{"compound": "two-step (AB) thermal ALD of Rh on single-crystal Rh(111), A = RhH(CO)₄, B = NH₃", "system": "doses: 10 Pa for 2 s then 100 Pa for 10 s, with 5 s purges", "method": "a mean-field microkinetic model on optB88-vdW//rev-vdW-DF2 (worse than guessing on published processes)", "remark": "this model missed its lab check; the model has no sink for the precursor's carbon, so any that stays limits growth; no sign that the precursor is stable", "T_max of the ALD window (temperature scan from 50 to 400 °C) [°C]": 50}